First-principles data

| Compound | Space group | Case | Method | Remark | Result |
|---|---|---|---|---|---|
| tantalum digermanide | P3_212, No. 153 | neutral vacant tantalum site (VTa), 27-atom supercell | DFT-PBEsol | - | density of states within about 0.4 eV of the Fermi level 0.331 states/eV per atom |
| Ti4Ga3Al | Pmmm, No. 47 | - | DFT-PBEsol | - | density of states within about 0.4 eV of the Fermi level 0.762 states/eV per atom |
| B9GeAl2Sb12 | Cm, No. 8 | large pair separation | PBE+D3(BJ) | - | density of states within about 0.4 eV of the Fermi level 0.163 states/eV per atom |
| TiVS2Se2 | P3m1, No. 156 | chlorine-for-sulfur substitution (Cl_S) (next to 3 Ti), x_Cl = 25% | PBE+D3(BJ) | - | density of states within about 0.4 eV of the Fermi level 0.428 states/eV per atom; spin polarisation near the Fermi level -6.00 %; net spin moment of the cell 2.499 μB; largest spin moment on one atom 0.827 μB |
| NbMoS2Se2 | P-6m2 | Sb substituting for Mo, 1 in 4 | optB88-vdW | doubtful: the cells may differ in a second way, such as a distortion that only some of them made, so their differences needn't come from the stated change | density of states within about 0.4 eV of the Fermi level 0.554 states/eV per atom |
| ScV2N2Br | P-6m2 | - | DFT-r2SCAN | - | density of states within about 0.4 eV of the Fermi level 0.756 states/eV per atom |
| Si2CGe | P3m1 | - | PBE+rVV10L | - | density of states within about 0.4 eV of the Fermi level 0.238 states/eV per atom |
| Al4Zr2C5 | R-3m, No. 166 | tin-for-aluminum substitution (SnAl) (site 2 of 2), x_Sn = 8.33% | DFT (LDA) | - | density of states within about 0.4 eV of the Fermi level 0.143 states/eV per atom |
| V3Si | P42/mmc | Ta substituting for V (next to 4 Si and 10 V), under +1.5% of biaxial strain in the (001) plane, 8.33% Ta | DFT-r2SCAN | doubtful | density of states within about 0.4 eV of the Fermi level 1.072 states/eV per atom |
| hexagonal tantalum diboride | - | at a (0001) biaxial strain of +0.75% | DFT-r2SCAN | - | density of states within about 0.4 eV of the Fermi level 0.306 states/eV per atom |
| ScZn12 | C2/m, No. 12 | neutral hydrogen at an interstitial site (H_i), 26-atom supercell | DFT-PBEsol | - | density of states within about 0.4 eV of the Fermi level 0.218 states/eV per atom |
| AgAl | P2/m, No. 10 | zinc-for-silver substitution (ZnAg) (next to 10 Ag and 2 Al), 1/16 substitution | DFT-PBEsol | doubtful | density of states within about 0.4 eV of the Fermi level 0.283 states/eV per atom |